Computed values

CW (P-6m2), WC prototype, [0001] compression, all other stresses zero; r2SCAN meta-GGA; distance between the W-C neighbours that the load stretches most (at 10% compressive strain): 2.141 Å; distance between the W-C neighbours that the load stretches most (at 12% compressive strain): 2.133 Å; distance between the W-C neighbours that the load stretches most (at 14% compressive strain): 2.126 Å; distance between the W-C neighbours that the load stretches most (at 16% compressive strain): 2.122 Å; distance between the W-C neighbours that the load stretches most (at 18% compressive strain): 2.127 Å; distance between the W-C neighbours that the load stretches most (at 19% compressive strain): 2.136 Å